DFT results

| Crystal | Symmetry | System | Method | Computed energy band gap [eV] |
|---|---|---|---|---|
| trigonal Mo$_4$W$_2$Nb$_3$ | P$\bar{3}$m1, #164 | (10$\bar{1}$0) surface plane, 3.9 Å film | r²SCAN+SOC | 0.0 |
| monoclinic Zn$_2$CaRb$_2$Se$_4$ | C2/m, #12 | (010) surface plane, 6.2 Å film | HSE | 1.4 |